Computed values

Within r²SCAN + SOC + Boltzmann transport with a constant mean free path, ScRhSi2 (Pnma) (r2SCAN structure, axes b < a < c) (remark: the same calculation in r2SCAN missed its lab check; may not be converged; so anisotropic that a polycrystal's value can lie far from the mean) is found to have a low-field Hall coefficient R$_{0}$ for H ∥ a at T = 295 K of -9.35 ×10⁻¹⁰ m³/C, an ordinary low-field Hall coefficient R$_{H}$ for B ∥ b at 295 K (negative for electrons) of -0.713 ×10⁻¹⁰ m³/C, an ordinary Hall coefficient R$_{0}$ in the low-field limit (T = 295 K, H ∥ c, negative for electrons) of 11.8 ×10⁻¹⁰ m³/C and an ordinary Hall effect (OHE) coefficient averaged over orientations at 295 K (weak field, negative for electrons) of 0.577 ×10⁻¹⁰ m³/C.

the abstraction reaction GeCl$_{4}$ + H → GeCl$_{3}$ + HCl in the gas phase was studied in CCSD(T)//ωB97X-D3(BJ), where its enthalpy of reaction at 298 K equals -42.4 kJ mol⁻¹.

A native Si interstitial in HfSi (hafnium monosilicide) (Pnma) (in an open site, not as a dumbbell, lowest such form found) was studied in r²SCAN, where its defect relaxation volume (96-site supercell) equals 18.2 Å^3 and its Q$_{Bader}$(Si_i) equals -0.98 e.

Within PBEsol, antipolar orthorhombic Pbca HfO$_{2}$ (clamped to the polar phase's (111) plane at -3% biaxial strain, in its own lowest orientation) (remark: not checked against measurements) is found to have a total energy relative to the ferroelectric orthorhombic (Pca2_1) film of -25.8 meV per formula unit.